Simulation summary

| formula | space group | functional | energy of formation [eV per atom] |
|---|---|---|---|
| Al<sub>9</sub>Ir<sub>3</sub>La<sub>2</sub> | C2/c | r2SCAN meta-GGA | -0.88 |
| B2 MnV | - | r2SCAN meta-GGA | -0.22 |
| Ba3PaRu2O9 | P-3m1 | r2SCAN meta-GGA | -2.63 |
| Ag2TcBr4F2 | P-1 | r2SCAN+rVV10 | -1.00 |
| Ni<sub>3</sub>Sc<sub>2</sub>Si<sub>5</sub> | Cmc2<sub>1</sub> | r2SCAN meta-GGA | -0.66 |
| La<sub>8</sub>Si<sub>5</sub>Sb | I-4 | r2SCAN meta-GGA | -0.86 |
| YScSbTe | R3m | r2SCAN+rVV10 | -1.34 |
| RuTl<sub>2</sub>OF<sub>5</sub> | I4mm | r2SCAN meta-GGA | -1.88 |